DFT results

Q: What does ωB97M-V//ωB97X-D3(BJ) give for gaseous MnCp(CO)2(OH2)⁺ (doublet, cation of: aquadicarbonyl(cyclopentadienyl)manganese)?
A: The sextet–doublet electronic energy difference, E(sextet) − E(doublet) is 0.29 eV and the ΔE_el(doublet → quartet) is 0.48 eV.